Compound, System, Functional, Remark, Result
O vacancy near the interface of SiO2 on both polar faces of 4H-SiC, "5.3 Å into amorphous SiO2 from interface 2 (C face, (000-1), of 4H-SiC), site bonded to 2 Si", HSE06, one site in one model, "net spin moment (charge state 0) 0.00 μB; shortest distance across the vacancy, Si-Si (charge state 0) 2.42 Å"
oxygen vacancy with incorporated nitrogen near the interface between amorphous Al2O3 and the amorphous InGaZnO4 beneath it, "a-InGaZnO4 side of interface 1, d = 6.4 Å", HSE06, one site in one model; its depth differs with its charge, "net spin moment (charge state +1) 0.00 μB; length of the N atom's shortest bond, to O (charge state +1) 1.45 Å; intrinsic atomic orbital (IAO) charge of the N atom (charge state +1) -0.68 e"
in-layer S interstitial in free-standing 2H Janus MoSSe monolayer, -, HSE06, "the same atoms are lower as another defect; such sites, shapes and spins missed their lab check", net spin moment (charge +2) 0.0 μB; net spin moment (charge +1) 1 μB; net spin moment (charge 0) 0.0 μB; net spin moment (charge -1) 1 μB
interstitial H near the interface in model 2 of a-SiO2 on a-InGaZnO4, "depth of 0.2 Å in amorphous InGaZnO4 from interface 1, 1 O neighbor(s) in charge state +1, 1 In and 1 Zn neighbor(s) in charge state -1", HSE06, one site in one model, "net spin moment (charge state +1) 0.00 μB; length of the H atom's shortest bond, to O (charge state +1) 0.977 Å; intrinsic atomic orbital (IAO) charge of the H atom (charge state +1) 0.41 e"